Relaxed structures from a DFT study of interstitial Li at the Si core of the Lomer edge dislocation in SiC (F-43m)

They can include metastable forms and reference structures, such as a clean host or a free molecule. Learned potentials proposed many of the starting structures, and made any amorphous part.

The defect in the dipole's cell (C280LiSi280, net moment 1 μB), relaxed in r2SCAN:
561
Lattice="15.3561 -15.482 -1.5404 15.3562 15.482 1.5401 0 0 12.3218" pbc="T T T"
Si 15.305 -13.821 0
C 13.912 -12.652 0
C 16.959 -12.724 0
Si 15.747 -9.396 0.001
Si 18.826 -9.438 0.002
Si 12.737 -9.32 0
Si 9.728 -9.208 0
C 14.276 -8.264 0
C 17.312 -8.304 0.001
C 20.429 -8.35 0.001
C 8.186 -8.195 0
C 11.269 -8.207 0
Si 6.647 -5.166 0
Si 9.728 -5.165 0
Si 12.739 -5.075 0
Si 15.737 -4.991 0.001
Si 18.824 -4.95 0.001
Si 21.966 -4.881 0.001
Si 25.117 -4.88 0
C 8.187 -4.178 0
C 5.177 -4.06 0
C 11.198 -4.06 0
C 14.168 -3.909 0
C 17.218 -3.862 0.001
C 20.341 -3.792 0.001
C 26.745 -3.791 0
C 23.542 -3.693 0
Si 7.013 -1.087 0
Si 9.366 -1.087 0
Si 4.156 -0.691 0
Si 12.224 -0.693 0
Si 1.114 -0.588 0
Si 15.262 -0.589 0
Si 18.36 -0.519 0.001
Si 28.726 -0.518 0
Si 21.551 -0.368 0.001
Si 25.533 -0.367 0
C 15.062 -14.906 1.54
Si 14.071 -11.564 1.541
Si 17.119 -11.63 1.542
C 18.756 -10.558 1.542
C 15.662 -10.489 1.541
C 12.675 -10.374 1.54
Si 8.187 -7.185 1.541
Si 11.273 -7.188 1.541
Si 14.289 -7.196 1.541
Si 17.326 -7.191 1.541
Si 20.434 -7.199 1.542
Si 23.542 -7.203 1.542
C 6.64 -6.176 1.541
C 9.734 -6.176 1.541
C 12.778 -6.119 1.541
C 15.789 -6.083 1.541
C 18.868 -6.075 1.541
C 21.988 -6.036 1.541
Si 8.189 -3.185 1.545
Si 5.244 -3.025 1.544
Si 11.134 -3.026 1.544
Si 14.051 -2.828 1.541
Si 17.102 -2.761 1.541
Si 20.257 -2.667 1.541
Si 26.826 -2.667 1.54
Si 23.54 -2.537 1.541
C 6.77 -2.057 1.547
C 9.607 -2.058 1.547
C 3.927 -1.762 1.542
C 12.45 -1.763 1.542
C 15.47 -1.673 1.541
C 18.564 -1.614 1.541
C 28.525 -1.612 1.54
C 21.773 -1.481 1.541
C 25.313 -1.48 1.54
Si 3.027 1.596 1.543
Si 13.351 1.594 1.542
Si 16.424 1.659 1.541
Si 19.439 1.756 1.541
Si 27.645 1.758 1.54
Si 22.253 2.084 1.541
Si 24.83 2.084 1.54
C 8.18 2.442 1.537
C 4.751 2.664 1.542
C 11.624 2.665 1.541
C 14.772 2.759 1.54
C 17.818 2.83 1.54
C 20.701 3.048 1.541
C 26.384 3.048 1.54
C 23.542 3.322 1.54
Si 6.617 5.957 1.545
Si 9.755 5.955 1.544
Si 12.903 6.043 1.541
Si 15.982 6.085 1.54
Si 18.992 6.161 1.54
Si 22.001 6.273 1.541
C 8.186 7.113 1.541
C 11.299 7.133 1.541
C 14.417 7.179 1.54
C 17.454 7.218 1.54
C 20.46 7.275 1.54
Si 18.993 10.407 1.54
Si 12.906 10.533 1.54
Si 15.994 10.491 1.54
C 14.513 11.621 1.54
C 17.564 11.574 1.54
Si 6.156 1.436 1.571
Si 10.229 1.43 1.572
Si 15.31 -13.821 3.081
C 13.914 -12.652 3.081
C 16.966 -12.725 3.081
Si 15.747 -9.396 3.081
Si 18.827 -9.439 3.082
Si 12.737 -9.32 3.081
Si 9.728 -9.209 3.081
C 20.431 -8.353 3.081
C 14.276 -8.265 3.081
C 17.313 -8.304 3.081
C 8.186 -8.195 3.081
C 11.269 -8.208 3.081
Si 6.648 -5.165 3.083
Si 9.728 -5.165 3.083
Si 12.739 -5.074 3.082
Si 15.737 -4.99 3.081
Si 18.824 -4.949 3.082
Si 21.966 -4.881 3.081
Si 25.117 -4.881 3.081
C 8.188 -4.179 3.084
C 5.177 -4.061 3.083
C 11.199 -4.061 3.083
C 14.167 -3.909 3.082
C 17.218 -3.862 3.081
C 20.341 -3.792 3.081
C 26.745 -3.791 3.081
C 23.542 -3.693 3.081
Si 7.037 -1.036 3.082
Si 9.341 -1.036 3.083
Si 4.163 -0.683 3.086
Si 12.217 -0.684 3.087
Si 1.116 -0.585 3.082
Si 15.26 -0.586 3.082
Si 18.359 -0.519 3.081
Si 28.727 -0.517 3.081
Si 21.551 -0.367 3.081
Si 25.533 -0.366 3.081
C 5.88 0.37 3.09
C 10.498 0.368 3.09
C 2.791 0.513 3.082
C 13.586 0.513 3.081
C 16.67 0.575 3.081
C 19.763 0.672 3.081
C 27.324 0.673 3.081
C 22.724 1.068 3.081
C 24.361 1.068 3.081
Si 8.185 3.591 3.087
Si 4.899 3.771 3.088
Si 11.474 3.772 3.086
Si 14.611 3.852 3.081
Si 17.657 3.917 3.081
Si 20.608 4.098 3.081
Si 26.476 4.099 3.081
Si 23.542 4.286 3.081
C 6.593 4.785 3.08
C 9.779 4.783 3.079
C 12.973 4.925 3.081
C 16.067 4.994 3.08
C 19.053 5.108 3.081
C 22.012 5.269 3.081
C 25.072 5.269 3.081
Si 11.294 8.283 3.082
Si 14.403 8.29 3.081
Si 17.442 8.285 3.081
Si 20.457 8.294 3.081
C 9.742 9.447 3.081
C 12.862 9.408 3.081
C 15.942 9.4 3.081
C 18.952 9.364 3.081
Si 14.629 12.722 3.081
Si 17.682 12.655 3.081
C 16.263 13.81 3.081
C 15.064 -14.906 4.621
Si 14.072 -11.564 4.621
Si 17.121 -11.63 4.621
C 18.758 -10.56 4.621
C 15.663 -10.489 4.621
C 12.676 -10.374 4.621
Si 8.187 -7.185 4.622
Si 11.273 -7.188 4.621
Si 14.289 -7.196 4.621
Si 17.326 -7.191 4.621
Si 20.435 -7.2 4.621
Si 23.542 -7.204 4.621
C 6.64 -6.177 4.622
C 9.734 -6.177 4.622
C 12.778 -6.119 4.622
C 15.789 -6.083 4.621
C 18.868 -6.076 4.621
C 21.988 -6.037 4.621
Si 8.188 -3.174 4.622
Si 5.249 -3.017 4.622
Si 11.129 -3.017 4.622
Si 14.049 -2.825 4.622
Si 17.101 -2.76 4.622
Si 20.257 -2.667 4.622
Si 26.827 -2.666 4.621
Si 23.54 -2.537 4.621
C 6.771 -2.047 4.62
C 9.605 -2.047 4.62
C 3.926 -1.762 4.623
C 12.452 -1.763 4.623
C 15.47 -1.673 4.621
C 18.563 -1.614 4.621
C 28.525 -1.612 4.621
C 21.773 -1.481 4.621
C 25.313 -1.48 4.621
Si 6.23 1.439 4.626
Si 10.149 1.437 4.626
Si 3.042 1.598 4.622
Si 13.334 1.596 4.622
Si 16.42 1.659 4.621
Si 19.438 1.756 4.621
Si 27.646 1.758 4.621
Si 22.253 2.084 4.621
Si 24.831 2.084 4.621
C 8.185 2.41 4.617
C 4.776 2.656 4.621
C 11.598 2.657 4.62
C 14.764 2.758 4.62
C 17.815 2.83 4.62
C 20.7 3.048 4.621
C 26.385 3.048 4.621
C 23.542 3.321 4.621
Si 6.621 5.948 4.622
Si 9.752 5.947 4.622
Si 12.902 6.042 4.622
Si 15.982 6.085 4.621
Si 18.992 6.161 4.621
Si 22.001 6.273 4.621
C 8.187 7.111 4.62
C 11.297 7.13 4.62
C 14.416 7.179 4.621
C 17.454 7.218 4.621
C 20.46 7.275 4.621
Si 18.993 10.408 4.622
Si 12.906 10.533 4.621
Si 15.995 10.492 4.621
C 14.513 11.622 4.621
C 17.565 11.574 4.621
Si 15.31 -13.821 6.161
C 13.914 -12.652 6.161
C 16.966 -12.725 6.161
Si 15.747 -9.396 6.161
Si 18.827 -9.439 6.16
Si 12.737 -9.32 6.161
Si 9.728 -9.209 6.161
C 20.431 -8.353 6.161
C 14.276 -8.265 6.161
C 17.313 -8.304 6.161
C 8.186 -8.196 6.161
C 11.27 -8.208 6.161
Si 6.649 -5.162 6.161
Si 9.727 -5.162 6.161
Si 12.738 -5.072 6.161
Si 15.736 -4.99 6.161
Si 18.823 -4.949 6.161
Si 21.966 -4.881 6.161
Si 25.117 -4.88 6.161
C 8.187 -4.175 6.161
C 5.178 -4.058 6.161
C 11.197 -4.058 6.161
C 14.168 -3.909 6.161
C 17.218 -3.862 6.161
C 20.341 -3.792 6.161
C 26.745 -3.791 6.161
C 23.542 -3.693 6.161
Si 7.039 -1.036 6.161
Si 9.339 -1.036 6.161
Si 4.172 -0.678 6.161
Si 12.206 -0.678 6.161
Si 1.12 -0.584 6.161
Si 15.257 -0.585 6.161
Si 18.358 -0.518 6.161
Si 28.728 -0.516 6.161
Si 21.55 -0.368 6.161
Si 25.533 -0.366 6.161
C 5.895 0.377 6.161
C 10.482 0.376 6.161
C 2.796 0.514 6.161
C 13.581 0.514 6.16
C 16.668 0.575 6.161
C 19.762 0.672 6.161
C 27.325 0.673 6.161
C 22.724 1.068 6.161
C 24.361 1.068 6.161
Si 8.186 3.584 6.161
Si 4.905 3.766 6.161
Si 11.469 3.767 6.16
Si 14.608 3.852 6.16
Si 17.656 3.917 6.161
Si 20.607 4.098 6.161
Si 26.477 4.099 6.161
Si 23.542 4.286 6.161
C 6.595 4.783 6.161
C 9.778 4.782 6.16
C 12.971 4.923 6.16
C 16.066 4.994 6.161
C 19.053 5.108 6.161
C 22.012 5.269 6.161
C 25.073 5.269 6.161
Si 11.293 8.281 6.161
Si 14.403 8.291 6.161
Si 17.442 8.285 6.161
Si 20.457 8.294 6.162
C 9.741 9.446 6.161
C 12.862 9.408 6.161
C 15.942 9.4 6.161
C 18.953 9.364 6.162
Si 14.63 12.722 6.161
Si 17.685 12.657 6.162
C 16.263 13.81 6.161
C 15.062 -14.907 7.701
Si 14.071 -11.564 7.701
Si 17.119 -11.63 7.7
C 18.756 -10.558 7.701
C 15.662 -10.489 7.701
C 12.675 -10.374 7.701
Si 8.187 -7.185 7.701
Si 11.273 -7.188 7.701
Si 14.289 -7.196 7.701
Si 17.326 -7.191 7.701
Si 20.434 -7.199 7.7
Si 23.542 -7.202 7.7
C 6.64 -6.177 7.7
C 9.734 -6.177 7.7
C 12.778 -6.119 7.701
C 15.789 -6.084 7.701
C 18.868 -6.075 7.701
C 21.988 -6.036 7.701
Si 8.188 -3.174 7.7
Si 5.249 -3.017 7.7
Si 11.129 -3.017 7.7
Si 14.049 -2.825 7.7
Si 17.101 -2.76 7.701
Si 20.257 -2.667 7.702
Si 26.827 -2.666 7.701
Si 23.54 -2.537 7.701
C 6.771 -2.047 7.702
C 9.605 -2.047 7.702
C 3.926 -1.762 7.699
C 12.451 -1.762 7.699
C 15.47 -1.673 7.701
C 18.563 -1.614 7.702
C 28.525 -1.612 7.701
C 21.773 -1.481 7.702
C 25.313 -1.48 7.701
Si 6.23 1.439 7.696
Si 10.149 1.437 7.695
Si 3.042 1.598 7.7
Si 13.334 1.596 7.7
Si 16.42 1.659 7.701
Si 19.438 1.756 7.701
Si 27.646 1.758 7.701
Si 22.253 2.084 7.702
Si 24.831 2.084 7.701
C 8.185 2.41 7.704
C 4.776 2.656 7.702
C 11.598 2.657 7.7
C 14.764 2.758 7.701
C 17.815 2.83 7.701
C 20.7 3.047 7.702
C 26.385 3.048 7.701
C 23.542 3.321 7.701
Si 6.621 5.948 7.7
Si 9.752 5.947 7.699
Si 12.902 6.042 7.699
Si 15.982 6.085 7.701
Si 18.992 6.161 7.701
Si 22.001 6.273 7.701
C 8.186 7.111 7.701
C 11.297 7.13 7.701
C 14.416 7.179 7.7
C 17.453 7.218 7.701
C 20.46 7.274 7.701
Si 18.994 10.409 7.701
Si 12.906 10.533 7.701
Si 15.995 10.492 7.701
C 14.513 11.622 7.701
C 17.564 11.574 7.701
Si 15.305 -13.821 9.241
C 13.912 -12.652 9.242
C 16.959 -12.724 9.242
Si 15.747 -9.396 9.241
Si 18.826 -9.438 9.24
Si 12.737 -9.32 9.241
Si 9.728 -9.208 9.241
C 14.275 -8.265 9.241
C 17.312 -8.304 9.242
C 20.429 -8.35 9.24
C 8.186 -8.195 9.241
C 11.269 -8.207 9.241
Si 6.648 -5.165 9.24
Si 9.728 -5.165 9.24
Si 12.739 -5.074 9.24
Si 15.737 -4.991 9.241
Si 18.824 -4.949 9.242
Si 21.966 -4.881 9.241
Si 25.117 -4.88 9.241
C 8.187 -4.179 9.238
C 5.177 -4.061 9.239
C 11.198 -4.061 9.239
C 14.167 -3.909 9.241
C 17.218 -3.862 9.242
C 20.341 -3.792 9.242
C 26.745 -3.791 9.241
C 23.542 -3.693 9.241
Si 7.037 -1.036 9.239
Si 9.341 -1.036 9.239
Si 4.162 -0.683 9.236
Si 12.216 -0.684 9.236
Si 1.116 -0.585 9.24
Si 15.26 -0.586 9.241
Si 18.359 -0.519 9.242
Si 28.727 -0.517 9.241
Si 21.551 -0.368 9.242
Si 25.533 -0.366 9.241
C 5.88 0.37 9.232
C 10.498 0.368 9.231
C 2.791 0.513 9.241
C 13.586 0.513 9.24
C 16.67 0.575 9.241
C 19.763 0.672 9.241
C 27.324 0.673 9.241
C 22.724 1.068 9.242
C 24.361 1.068 9.242
Si 8.185 3.591 9.235
Si 4.899 3.771 9.235
Si 11.474 3.772 9.234
Si 14.611 3.852 9.24
Si 17.657 3.917 9.241
Si 20.607 4.098 9.242
Si 26.477 4.099 9.241
Si 23.542 4.286 9.242
C 6.593 4.785 9.242
C 9.779 4.783 9.242
C 12.973 4.925 9.24
C 16.067 4.994 9.241
C 19.053 5.108 9.242
C 22.012 5.269 9.242
C 25.072 5.269 9.242
Si 11.294 8.283 9.24
Si 14.403 8.29 9.241
Si 17.442 8.285 9.241
Si 20.457 8.294 9.241
C 9.741 9.447 9.241
C 12.862 9.408 9.241
C 15.942 9.4 9.241
C 18.952 9.364 9.241
Si 14.63 12.722 9.241
Si 17.684 12.657 9.24
C 16.263 13.81 9.241
C 15.063 -14.906 10.782
Si 14.07 -11.564 10.782
Si 17.117 -11.63 10.782
C 18.755 -10.557 10.782
C 15.661 -10.488 10.782
C 12.675 -10.374 10.782
Si 8.187 -7.185 10.782
Si 11.273 -7.188 10.781
Si 14.289 -7.196 10.782
Si 17.326 -7.191 10.782
Si 20.434 -7.198 10.782
Si 23.542 -7.202 10.782
C 6.64 -6.176 10.781
C 9.734 -6.176 10.781
C 12.778 -6.119 10.781
C 15.789 -6.083 10.782
C 18.868 -6.075 10.782
C 21.988 -6.036 10.782
Si 8.188 -3.186 10.777
Si 5.244 -3.025 10.778
Si 11.134 -3.026 10.778
Si 14.051 -2.828 10.782
Si 17.102 -2.761 10.782
Si 20.257 -2.667 10.782
Si 26.826 -2.667 10.781
Si 23.54 -2.537 10.782
C 6.77 -2.057 10.775
C 9.606 -2.058 10.775
C 3.927 -1.762 10.78
C 12.45 -1.763 10.78
C 15.47 -1.673 10.781
C 18.564 -1.614 10.782
C 28.525 -1.612 10.781
C 21.773 -1.481 10.782
C 25.313 -1.481 10.782
Si 6.156 1.436 10.75
Si 10.228 1.43 10.75
Si 3.027 1.596 10.779
Si 13.35 1.594 10.779
Si 16.424 1.659 10.781
Si 19.439 1.756 10.782
Si 27.645 1.757 10.782
Si 22.253 2.084 10.782
Si 24.83 2.084 10.782
C 8.18 2.442 10.784
C 4.751 2.664 10.78
C 11.624 2.665 10.779
C 14.771 2.759 10.781
C 17.817 2.83 10.782
C 20.7 3.048 10.782
C 26.384 3.048 10.782
C 23.542 3.322 10.782
Si 6.617 5.957 10.777
Si 9.755 5.955 10.777
Si 12.903 6.043 10.78
Si 15.982 6.085 10.781
Si 18.992 6.161 10.782
Si 22.001 6.273 10.782
C 8.186 7.113 10.781
C 11.299 7.133 10.78
C 14.417 7.179 10.781
C 17.454 7.218 10.781
C 20.46 7.275 10.782
Si 18.993 10.407 10.78
Si 12.906 10.533 10.781
Si 15.995 10.491 10.781
C 14.513 11.622 10.781
C 17.564 11.574 10.781
C 5.915 0.382 12.322
C 10.464 0.381 12.322
C 2.795 0.515 12.322
C 13.582 0.514 12.321
C 16.67 0.575 12.322
C 19.763 0.672 12.322
C 27.324 0.673 12.322
Li 8.193 1.104 12.322
C 22.724 1.068 12.322
C 24.361 1.068 12.322
Si 8.184 3.652 12.322
Si 4.896 3.772 12.322
Si 11.477 3.772 12.321
Si 14.612 3.852 12.321
Si 17.658 3.917 12.322
Si 20.608 4.098 12.322
Si 26.476 4.099 12.322
Si 23.542 4.286 12.322
C 6.586 4.798 12.322
C 9.784 4.796 12.321
C 12.973 4.926 12.321
C 16.068 4.995 12.321
C 19.054 5.108 12.322
C 22.012 5.269 12.322
C 25.072 5.269 12.322
Si 11.294 8.283 12.322
Si 14.403 8.29 12.321
Si 17.442 8.285 12.322
Si 20.457 8.294 12.322
C 9.741 9.447 12.322
C 12.862 9.408 12.322
C 15.942 9.4 12.322
C 18.952 9.364 12.321
Si 14.629 12.722 12.322
Si 17.682 12.655 12.321
C 16.263 13.81 12.321
